First-principles data

Calculations on trigonal Cd5HgS5Te (P3m1, trigonal) with SevenNet-0+D3(BJ) (machine-learned potential) yield a volume of 26.8 Å³/atom.
Calculations on TiReS4 (P-3m1) (at 3 GPa) with DFT-LDA yield a net moment of 0.04 μB/atom.
With MS2, we obtain for monoclinic vanadium(III) chloride (C2/m, monoclinic) a net moment of 0.50 μB/atom.
With MS-PBEl, we obtain for cubic PtNiAl2 (Fm-3m, cubic) a density of states within about 0.2 eV of the Fermi level of 0.384 states/eV per atom and a mean Fermi velocity of 8.020 10⁵ m/s.